Simulation summary

Formula  Symmetry  Functional  Perceptual lightness L*  a* value  b*  C* value in CIELAB color space
La<sub>4</sub>SbTe<sub>3</sub>  Cmmm, No. 65  r2SCAN+rVV10  54  2  -6  7
intermetallic YMg<sub>2</sub>Au<sub>2</sub>  P2<sub>1</sub>/m, No. 11  r²SCAN  81  3  4  5
intermetallic Ti<sub>5</sub>Co  P6<sub>3</sub>/mmc, No. 194  r²SCAN  79  1  0.00  1
Zr2TiCu  P4/mmm  r²SCAN  83  3  8  9
Ca<sub>2</sub>Rh<sub>5</sub>GaGe<sub>2</sub> (calcium rhodium gallium germanide)  P4/mbm, No. 127  r²SCAN  78  0.00  10  10
intermetallic Rh<sub>2</sub>PtZn  Cm, No. 8  r²SCAN  86  0.00  3  3
intermetallic Y<sub>2</sub>NiPt<sub>2</sub>  Immm, No. 71  r²SCAN  79  0.00  4  4
intermetallic La<sub>2</sub>Ir<sub>3</sub>PdGa<sub>4</sub>  P-4m2, No. 115  r²SCAN  78  -4  -1  4
intermetallic Sr<sub>2</sub>Cu<sub>2</sub>Ga<sub>3</sub>  C2/m, No. 12  r²SCAN  80  -1  14  14
intermetallic YZnSn<sub>2</sub>  P4/nmm, No. 129  r²SCAN  80  -1  -4  4
Sc4PdInAl2  R-3m  r²SCAN  75  0.00  7  7
intermetallic RhZn<sub>3</sub>Ga  P2<sub>1</sub>3, No. 198  r²SCAN  79  1  -2  3